At the DFT (r2SCAN) level, a (10-10)-oriented surface of CdMg2As2 [No. 186] shows a surface formation energy of 0.46 J/m2.
At the HSEsol level, scheelite-type HfSiO4 [I41/a] shows a magnetic moment per atom of 0.00 Bohr magnetons per atom.
According to DFT (r2SCAN), a (110)-oriented surface of CaHfO3 (calcium hafnate) [No. 204] has a surface formation energy of 1.36 J/m2.
At the DFT (r2SCAN) level, a (100)-oriented surface of SnGaNi [No. 129] (spin polarization neglected) shows a work function φ of 4.58 eV.
At the HSE06+D3 level, Li4NaCs2SbTe2 [No. 129] shows a magnetic moment per atom of 0.00 Bohr magnetons per atom.
According to r2SCAN+rVV10, KCuRh2Se4 [Cmcm] has an average volume per atom of 20.0 A^3/atom.
At the r2SCAN+rVV10 level, In8As7NS32 [No. 81] shows a calculated band gap of 1.67 eV.
According to DFT (r2SCAN), Pd2MgLi2 [No. 139] has an incompressibility of 50 GPa.
According to DFT (r2SCAN), InNi3SbS2 [No. 166] has an E_form of -0.38 eV per atom.
At the DFT (r2SCAN) level, Hf2PaKN4 [No. 160] shows an E_form of -1.59 eV per atom.
According to r2SCAN+rVV10, DyNaSe2 [No. 166] has a modulus of elasticity in shear of 30 GPa and a Young's modulus of elasticity of 74 GPa.
According to r2SCAN+rVV10, CsRbAl2Te4 [C2/c] has an average volume per atom of 38.0 A^3/atom.